Compound & Symmetry & Case & Functional & Remark & Result \\
\hline
La6SbBi5 & C2/m & - & vdW-DF2 & doubtful: it includes the strain energy of another functional's geometry & formation energy -1.04 eV per atom \\
chalcopyrite-type CuPN₂ & - & selenium dopant on a nitrogen site (Se_N), 1/20 substitution & PBEsol+U & - & computed gap between filled and empty levels 0.133 eV \\
BeAg2SnSe4 & I-4 & (100) surface, 8.8 Å film & DFT (r2SCAN) & - & mean distance to the nearest neighbour 2.357 Å; distance between the film's outermost nuclei 9.492 Å; shortest distance between two atoms 2.116 Å \\
Mg4SnSiO8 & C2/m & neutral Si interstitial, 28-atom cell, from the pure elements & DFT-PBEsol & - & formation energy 3.72 eV \\
Sc₂HfIn₃ (1 0 1) & P4/mmm & 6.1 Å thick film & DFT-PBEsol & - & computed band gap 0.00 eV \\
ordered In₀.₆Ga₀.₄N & Cm & neutral vacancy on the indium sublattice (V_In) (site 3 of 3), supercell size: 30 atoms, reference: pure elements & hybrid DFT (HSE06) & doubtful: it includes the strain energy of another functional's geometry & formation energy 6.32 eV \\
HfFeRhIn & F4̄3m & neutral hafnium antisite on the indium site (Hf_In), supercell size: 32 atoms, reference: pure elements & DFT-PBEsol & - & formation energy -0.57 eV \\
Sc₄RhPd₂Ga & R3̄m & - & DFT-PBEsol & - & elastic constant C33 191.8 GPa; elastic constant C44 35.53 GPa; Poisson's ratio (Hill average) 0.351; longitudinal speed of sound in a polycrystal 5.049 km/s; transverse speed of sound in a polycrystal 2.421 km/s; elastic Debye temperature 312.8 K \\
Pd₇SnGe₂ & I4/mmm & - & HISS & - & computed band gap 0.00 eV \\
Zn₃AsCl₃ & Pm & phosphorus dopant on an arsenic site (P_As), 1/4 substitution & DD-r2SCANH & - & computed widest gap near the Fermi level 3.128 eV; computed gap between filled and empty levels 3.128 eV \\
Cs3MnH5 & I4/mcm & Rb substituting for Cs (8-fold site), 1 in 12 & DFT (LDA) & - & net spin moment of the cell 20 μB; largest spin moment on one atom 4.404 μB \\
Ti₃IrRhIn₃ & P3 & cobalt dopant on a rhodium site (Co_Rh), 1/6 substitution & DFT (r2SCAN) & - & substitution energy 1.27 eV \\